Computed values

crystal	space group	case	experimental value	functional	remark	result
Ti<sub>3</sub>Pt<sub>3</sub>Sn<sub>2</sub>Si	P3m1, #156	-	-	DFT (PBEsol)	-	lowest optical phonon at the zone centre (negative if imaginary) 66.96 cm⁻¹
Ca<sub>2</sub>LaBiO<sub>6</sub>	R-3, #148	-	-	r2SCAN meta-GGA	-	lowest optical phonon at the zone centre (negative if imaginary) 125.9 cm⁻¹
MgSiF6	R-3	-	-	HSE03	-	elastic constant C33 104.8 GPa; elastic constant C44 45.89 GPa; Poisson's ratio (Hill average) 0.015; longitudinal speed of sound in a polycrystal 5.258 km/s; transverse speed of sound in a polycrystal 3.690 km/s; elastic Debye temperature 522.3 K
LaTaNbIr<sub>2</sub>	F222, #22	-	-	DFT (PBEsol)	-	density of states within about 0.4 eV of the Fermi level 0.647 states/eV per atom; highest zone-centre vibration of the computed cell 255.9 cm⁻¹; energy of mixing from LaTa2Ir2 and LaNb2Ir2 in the I4/mmm structure 1.052 meV/atom
WP	P-6m2, #187	-	-	optB88-vdW	-	energy of formation -0.36 eV per atom
beta-W	-	-	W (Im-3m): shear modulus 151.4 GPa (single crystal), Young's modulus 405 GPa (298 K, fibre); W (bcc, Im-3m): Poisson's ratio 0.28	DFT (PBEsol)	-	shear modulus (Hill average) 145.2 GPa; Young's modulus (Hill average) 378.6 GPa; elastic constant C11 639.0 GPa; elastic constant C12 162.2 GPa; elastic constant C44 103.0 GPa; Poisson's ratio (Hill average) 0.303
1T-TaSe<sub>2</sub>	P-3m1, #164	uniaxial strain ∥ [1-100]: +1%	-	r2SCAN+D3(BJ)	-	density of states within about 0.2 eV of the Fermi level 0.526 states/eV per atom; mean Fermi velocity 5.167 10⁵ m/s; energy relative to the unstrained cell 0.979 meV/atom; uniaxial stress, positive in tension 1.301 GPa
Cu<sub>2</sub>InAlSSe<sub>3</sub>	P1, #1	-	-	DFT (PBEsol)	-	transverse speed of sound in a polycrystal 2.284 km/s; elastic Debye temperature 273.3 K
HfTiN<sub>2</sub>S	I4mm, #107	+1% isotropic strain within the (001) plane	-	HSE06 hybrid DFT	-	calculated band gap 1.70 eV
Sr<sub>2</sub>Ca<sub>2</sub>Sb<sub>2</sub>S	I4/mmm, #139	-	-	PET-OMat-S (machine-learned potential)	-	lowest optical phonon at the zone centre (negative if imaginary) 44.53 cm⁻¹
NbMnPt<sub>2</sub>	I4/mmm, #139	-	-	DFT-LDA	not the ground state	net moment 0.66 μB per atom
NbAuAl	P6<sub>3</sub>/mmc, #194	-	-	DFT-LDA	-	volume 16.1 Å³ per atom